Task: estimate the transition-state theory on optB88-vdW//r²SCAN+rVV10 result for the reaction O-H* + MoCl5 → O-MoCl4* + HCl at a full inhibitor layer of 1,3-dimethylimidazol-2-ylidene (bound by IMe + H* → C5H9N2*; 0.7 per nm²) on OH-terminated amorphous SiO2 (4.1 OH nm⁻²) (1.45 nm² supercell, gas pressure 10 Pa) (remark: not checked against measurements; one patch of a glass that a learned potential made; the slab has a lower form; with estimated vibrations).
Answer: log10 of the net rate per site in s⁻¹ at 250 °C, ignoring competing reactions -4.2, log10 of the net rate per site in s⁻¹ at 400 °C, ignoring competing reactions -0.3 and log10 of the net rate per site in s⁻¹ at 550 °C, ignoring competing reactions 1.5

Q: What does transition-state theory on rev-vdW-DF2//r²SCAN+rVV10 give for the reaction RuCpEt(CO)2 → RuC9H10O2* (in which the surface's Si-N bond parts; RuCpEt(CO)2 = dicarbonyl(cyclopentadienyl)(ethyl)ruthenium) at a full inhibitor layer of acetylacetone (enol) (bound by Hacac + NH2* → C5H7O2* + NH3; 3.4 per nm²) on amorphous Si3N4 with 4.3 NH2 and 4.3 NH per nm² (1.16 nm² cell, gas at 10 Pa) (remark: not checked against measurements; from a constrained structure, not a true saddle; its edge-sharing tetrahedra may be unusually reactive; one patch of a glass that a learned potential made; the final products' energy is unknown; the slab has a lower form; with estimated vibrations)?
A: The log10 of the net rate per site in s⁻¹ at 150 °C, ignoring competing reactions is -60.4, the log10 of the net rate per site in s⁻¹ at 250 °C, ignoring competing reactions is -49.4 and the log10 of the net rate per site in s⁻¹ at 350 °C, ignoring competing reactions is -41.9.

Task: estimate the transition-state theory on rev-vdW-DF2//r²SCAN+rVV10 result for the reaction AlCl3 → AlCl2* + Cl* at a full inhibitor layer of (dimethylamino)trimethylsilane (bound by SiMe3(NMe2) → SiC5H14N* + ½ H2; 1.9 per nm²) on clean ruthenium (0001) surface (1.57 nm² supercell, gas pressure 10 Pa) (remark: not checked against measurements; from a constrained structure, not a true saddle; the inhibitors move aside, over an unknown barrier; the top may be a constrained point on the way into the layer; with estimated vibrations).
Answer: log10 of the net rate per site in s⁻¹ at 150 °C, ignoring competing reactions -6.6, log10 of the net rate per site in s⁻¹ at 250 °C, ignoring competing reactions -3.7 and log10 of the net rate per site in s⁻¹ at 350 °C, ignoring competing reactions -2.8

Task: estimate the transition-state theory on rev-vdW-DF2//r²SCAN+rVV10 result for the reaction HfCp(NMe2)3 → C11H22HfN3* + H* (by C-H scission; HfCp(NMe2)3 = (cyclopentadienyl)tris(dimethylamido)hafnium) at a full inhibitor layer of benzotriazole (bound by benzotriazole → C6H5N3*; 2.0 per nm²), less one molecule per cell, on bare W(110) (1.48 nm² cell, gas at 10 Pa) (remark: not checked against measurements; assumes that the H is carried off; with estimated vibrations).
Answer: log10 of the net rate per site in s⁻¹ at 150 °C, ignoring competing reactions 0.7, log10 of the net rate per site in s⁻¹ at 250 °C, ignoring competing reactions 2.9 and log10 of the net rate per site in s⁻¹ at 350 °C, ignoring competing reactions 1.9